r2SCAN+rVV10 predicts that trigonal SrSb2O6(10-11)/rhombohedral MgB9N(10-11) has a work of separation of 2.81 J/m², a shortest distance across of 1.43 Å and an interface dipole of 0.188 eV. r2SCAN+rVV10 with HSE06 band edges gives low-pressure Mg3BN3(10-10) covered by face-centered cubic Al(110) (remark: this method failed a lab check: a barrier's change between two metals on one substrate) an electron barrier of 0.801 eV and a hole barrier of 1.78 eV. HSE06 with spin–orbit coupling gives ZnCdSe (Zn content 56.25%)/CdMgS (Cd content 18.75%), strained to Zn0.75Cd0.25Se (001) an electron barrier from the first layer into the second of 0.709 eV, a hole barrier from the first layer into the second of 1.33 eV, a calculated first layer's gap of 1.79 eV and a calculated second layer's gap of 3.82 eV. HSE06 with r2SCAN's spin-orbit shift predicts that PbFI/BiTeCl bilayer has a calculated upper sheet's gap of 2.77 eV. r2SCAN+rVV10 predicts that HgPSe3 in bilayer form (remark: this method failed a lab check: work of separation) has a work of separation of 0.277 J/m². r2SCAN+rVV10 with HSE06 band edges predicts that Fm-3m NaCl(100) on R3m MoS2(0001) has a valence offset (film less substrate) of -1.78 eV and a conduction offset (film less substrate) of 3.50 eV. HSE06 with spin–orbit coupling predicts that CdTe/Zn0.25Mg0.75Se0.0625Te0.9375, strained to CdTe (001) has an electron barrier from the first layer into the second of 0.695 eV, a hole barrier from the first layer into the second of 0.431 eV, a calculated first layer's gap of 1.27 eV and a calculated second layer's gap of 2.39 eV. r2SCAN+rVV10 gives cubic VH2(110)/cubic SrS(100), coincidence cell 2 a shortest distance across of 2.44 Å and an interface dipole of 1.34 eV. r2SCAN+rVV10 gives Pnma CaTiO3(100) on I-42d CuGaS2(110) a work of separation of 1.05 J/m², a shortest distance across of 1.90 Å and an interface dipole of -1.35 eV. r2SCAN+rVV10 with HSE06 band edges gives the cubic GaSb(111)A/cubic Mg2Sn(111) heterojunction, coincidence cell 2 a valence offset (film less substrate) of -0.148 eV and a conduction offset (film less substrate) of 0.425 eV. r2SCAN+rVV10 predicts that InAuNb6 in P4/mmm (partner: Zn(0001), face: (1 0 0)) has a work of adhesion to Zn(0001) by r2SCAN+rVV10 of 3.23 J/m² and a wetting ratio with Zn(0001) by r2SCAN+rVV10 of 2.71. r2SCAN+rVV10 gives cubic SrF2(110)/rhombohedral LaSb5O12(10-14) a work of separation of 0.845 J/m², a shortest distance across of 2.02 Å and an interface dipole of -1.69 eV.